First-principles data

a single Ni adatom on Ti(0001) by DFT (PBEsol) (remark: the program warned about an electronic state) => distance to the nearest Ti atom (at the easiest hop's saddle) 2.31 Å, height above the clean surface's outermost atom (at the easiest hop's saddle) 1.64 Å, magnitude of its Hirshfeld spin moment (at the easiest hop's saddle) 0.01 μB
a single S adatom on bare TiN(100) by r2SCAN+rVV10 (remark: the program warned about an electronic state) => distance to the nearest Ti atom (at its lowest site) 2.13 Å, height above the clean surface's outermost atom (at its lowest site) 2.53 Å, Bader charge (at its lowest site) -0.89 e, magnitude of its Hirshfeld spin moment (at its lowest site) 0.00 μB